Simulation summary

Ge2As2TeSe4 (space group P-3m1); HSE06+D3; formation energy -0.1 eV/atom
Cu<sub>3</sub>Se<sub>4</sub> (space group P-3m1); r2SCAN+rVV10, for the best-conducting or the mean polarisation (remark: above a zero of ε1 at 3.04 eV that is too damped to count); energy of the first plasmon for the polarisation of highest conductivity or averaged over polarisations 18.17 eV
copper titanate (space group P-1); r2SCAN+U; largest atomic magnetic moment 0.71 μ_B; saturation magnetic polarisation J<sub>s</sub> 0.00 T; ferromagnetic stabilization energy relative to the lowest competing magnetic order -5 meV per magnetic atom
MgZr<sub>4</sub>N<sub>6</sub> (space group C2/m); HSE06; net spin moment 0.0 μB per atom
IrSCl (space group P6<sub>3</sub>mc); vdW-DF-cx; average volume per atom 20 Å³/atom
(100)-oriented BaMg(TeO<sub>3</sub>)<sub>2</sub> surface (space group Pa-3); r2SCAN; surface energy γ 0.1 J/m^2
SrZn<sub>2</sub>N<sub>2</sub> (space group P-3m1); r2SCAN with the gap of HSE06, with independent particles; film extinction coefficient at 193 nm 1.27; n (film, λ = 193 nm) 1.99
mazorite (barium phosphate); r2SCAN; formation energy -3.2 eV/atom [experiment: formation enthalpy = -998 kcal/mol (298 K)]
CuBe<sub>2</sub>CoO<sub>4</sub> (space group P-3m1); r2SCAN+U; formation energy -2.0 eV/atom
InMoO<sub>3</sub> (space group R3c), temperature: 300; Boltzmann equation in the hybrid HSE06 (remark: without scattering by spins); average lattice thermal conductivity at 300 K from the Boltzmann transport equation (HSE06) 16.49 W/mK; lowest principal lattice thermal conductivity (LTC) at 300 K from an HSE06 phonon BTE calculation 16.21 W/mK; HSE06 Boltzmann-transport lattice thermal conductivity anisotropy (highest/lowest direction) at 300 K 1.03
silver cyanate (space group P2<sub>1</sub>/m); optB86b-vdW; formation energy -0.3 eV/atom [experiment: formation enthalpy = -88.3 kJ/mol (298.15 K)]
(110)-oriented MgGa<sub>2</sub>GeN<sub>4</sub> surface (space group Cmc2<sub>1</sub>); r2SCAN; ionisation energy 5.1 eV
Cs<sub>2</sub>NiO<sub>4</sub> (space group Pnma); r2SCAN+U; formation energy -0.9 eV/atom
(10-10)-oriented VPt<sub>3</sub> surface (space group P6<sub>3</sub>/mmc); r2SCAN; vacuum work function 5.3 eV
GaO (space group Aea2), (122) surface; r2SCAN; surface energy γ 1.2 J/m^2
Sr<sub>3</sub>Ga<sub>2</sub>P<sub>4</sub> (space group C2/c); HSE06; lattice contribution to the a-axis thermal conductivity at 300 K (HSE06 + BTE) 2.26 W/mK; κ<sub>L</sub> along b at 300 K (BTE, HSE06) 2.31 W/mK; lattice thermal conductivity along the c axis at 300 K (BTE, HSE06) 2.08 W/mK; cutoff MFP giving half of the total lattice thermal conductivity at 300 K by the BTE with the HSE06 hybrid functional 46.5 nm; directionally averaged lattice thermal conductivity κ<sub>L</sub> of the isotopically pure crystal at 300 K from the HSE06 phonon BTE 2.22 W/mK; fractional four-phonon scattering rate Γ<sub>4</sub>/Γ<sub>tot</sub> of heat-carrying phonons at 300 K from the HSE06 Boltzmann transport equation (BTE) 8.8 %
ordered Ta<sub>0.5</sub>Nb<sub>0.5</sub>C (space group R-3m); r2SCAN, from the Fermi surface; direction-averaged plasma frequency 7.11 eV
copper(I) sulfate (space group Fddd), temperature: 300; Boltzmann equation in the hybrid HSE06 (remark: relaxed again to an a axis 10% longer than its try's); avg. phonon linewidth/frequency (300 K, BTE, HSE06) 21.80 %
BaPb (space group Cmcm); r2SCAN; shear modulus μ 15 GPa; tensile modulus 39 GPa
Sc2RuAl (space group Fm-3m); r2SCAN; formation energy -0.6 eV/atom
(100)-oriented YOsSi<sub>3</sub> surface (space group I4mm); PBEsol; vacuum work function 4.4 eV
BaV<sub>4</sub>O<sub>11</sub> (space group Cmc2<sub>1</sub>); r2SCAN+U; net spin moment 0.0 μB per atom
K<sub>3</sub>BaMn<sub>6</sub>Ga<sub>2</sub>As<sub>8</sub> (space group P-3m1); r2SCAN; largest atomic magnetic moment 4.03 μ_B; saturation magnetic polarisation J<sub>s</sub> 0.00 T; absolute spin polarisation at the Fermi level 0.00 %; ferromagnetic stabilization energy relative to the lowest competing magnetic order -203 meV per magnetic atom
MgZn2-type ScOs<sub>2</sub>; r2SCAN; minimum eigenvalue of the electron-phonon resistivity tensor ρ<sub>e</sub>-ph at 300 K 34.59 μΩ-cm; maximum-to-minimum directional resistivity ratio 2.96; ρ<sub>ph</sub>(77 K) from Ziman's formula with r2SCAN 11.05 μΩ-cm; temperature coefficient of the phonon-limited resistivity at 300 K in r2SCAN 0.353 % per K; r2SCAN Drude scattering time τ at 300 K 4.7 fs; ħω_p (r²SCAN) 4.12 eV
tungsten disilicide (space group Cccm); r2SCAN; shear modulus μ 190 GPa; tensile modulus 450 GPa [experiment: WSi2 (I4/mmm): shear modulus = 204 GPa, Young's modulus = 468 GPa]
CaMgFe<sub>3</sub>Si<sub>3</sub>N<sub>8</sub> (space group P-4); r2SCAN (remark: the magnetic order is undecided); net spin moment 0.0 μB per atom
GeSi<sub>2</sub>S<sub>6</sub> (space group Fdd2); r2SCAN+rVV10; average volume per atom 24 Å³/atom
AlSiCN (space group Pmn21); r2SCAN+rVV10; shear modulus μ 160 GPa; tensile modulus 386 GPa
Lu<sub>4</sub>SnGe<sub>2</sub>O<sub>12</sub> (space group C2/m); HSE06; net spin moment 0.0 μB per atom
Mg<sub>2</sub>NiZnGe<sub>2</sub> (space group P-4m2); PBEsol; density ρ 5.41 g/cm³; energy relative to competing phases 26 meV per atom; density of states at the Fermi level 0.32 per eV per atom
LiAl<sub>2</sub> (space group P6<sub>3</sub>/mmc); isotropic Eliashberg theory in r2SCAN; superconducting critical temperature T<sub>c</sub> (isotropic Migdal–Eliashberg, r2SCAN) 0.8 K
MgBr<sub>2</sub>·6H<sub>2</sub>O (space group C2/m), gap: G0W0; the Bethe-Salpeter equation (on r2SCAN's bands, from G0W0's gap); theoretical energy of the lowest optically active exciton (with E<sub>g</sub> from G0W0) 6.63 eV